Computed values

interstitial H near the interface of SiO2 on the polar faces of 4H-SiC (model 3), 2.3 Å into the 4H-SiC from interface 2, the C face, (000-1), of 4H-SiC against SiO2, bonded to 1 C at charge +1, bonded to 3 Si at charge -1
functional: HSE
remark: one site in one model; its depth differs with its charge
net spin moment, q = -1: 0.00 μB
distance from the H atom to its nearest bonded neighbor, Si, in the -1 charge state: 1.754 angstrom
IAO partial charge on H (charge state -1): -0.30 e